First-principles data

When a single tin atom on the (111) face of palladium is calculated with PBEsol, the d_min(adatom–Pd) at the saddle point of the lowest-energy hopping path is 2.52 Å, the perpendicular height at the transition state for the most favourable hop, referenced to the clean surface's highest atom is 2.00 Å, the atoms-in-molecules (AIM) charge at the saddle point of the minimum-barrier hop is 0.66 e and the adatom spin moment magnitude (Hirshfeld) at the lowest-barrier hopping saddle point is 0.00 μB.